Simulation summary

Compound	Symmetry	Functional	Mixing energy relative to MgS and MgSe in the Fm-3m structure [meV per atom]
Mg4Se3S	Pm-3m	rSCAN	16.03